We ran HSE06 on (Be, Si)-codoped w-GaN with Be on 12.5% and Si on 12.5% of cation sites (stress-free, one quasi-random Ga36Be6Si6N48 cell) (remark: not checked against measurements) and found that its static permittivity perpendicular to c (at fixed strain) is 9.59 and its static permittivity along c (at fixed strain) is 10.95.
We ran r²SCAN+rVV10 on wurtzite GaN with Sc on 41.7% of the cation sites (stress-free, one quasi-random Ga28Sc20N48 cell) (remark: not checked against measurements) and found that its static permittivity perpendicular to c (at fixed strain) is 10.86 and its static permittivity along c (at fixed strain) is 13.78.
When wurtzite AlN with Er on 33.3% of the cation sites (stress-free, one quasi-random Al32Er16N48 cell) is calculated with PBEsol, the static permittivity perpendicular to c (at fixed strain) is 10.33 and the static permittivity along c (at fixed strain) is 13.58.
When (Be, Hf)-codoped w-AlN with Be on 16.7% and Hf on 16.7% of cation sites (stress-free, one quasi-random Al32Be8Hf8N48 cell) is calculated with r²SCAN+rVV10, the static permittivity perpendicular to c (at fixed strain) is 10.21 and the static permittivity along c (at fixed strain) is 14.96.